Q: What does DFT-PBE give for Ca6AuGa [C2/m]?
A: The average nearest-neighbor distance at the 10-coordinate Ga site is 3.370 Å.